According to optB88-vdW, Ag1 Cu1 In2 Se8 Zn4 (Amm2, orthorhombic) (remark: doubtful: it includes the strain energy of another functional's geometry) has a ΔH_mix relative to CuZn2InSe4 (I-42m) and AgZn2InSe4 (I-42m) of 3.277 meV atom⁻¹.